compound & system & functional & remark & result \\
\hline
a-InGaZnO4 & Ga atom (bonded to 4 O; 3.95 Å from the defect) at interstitial H (charge +1; as a hydroxyl; nearest metals Ga at 2.5 Å, Ga at 2.6 Å, In at 2.6 Å, Ga at 2.9 Å and Zn at 3.1 Å) & r2SCAN meta-GGA & such values missed their lab check; a learned potential made the glass & quadrupole interaction constant C_Q of the ⁷¹Ga nucleus 22.8 MHz; quadrupolar asymmetry 0.36 \\
amorphous SiO2 with 2.1 OSiMe3 and 2.1 OH per nm² & surface O atom (bonded to 2 Si; 4.9 Å below the surface's top heavy atom; one of 17 alike) & r2SCAN on r2SCAN+rVV10 geometries & one small patch, and a learned potential made the glass; the surface is metastable, as it has a lower form & Bader charge on O in the ground state -1.61 e; Bader charge of O with the core hole (hole charge included) -0.90 e; spread of the O 1s initial-state shifts across like atoms (highest minus lowest) 0.95 eV \\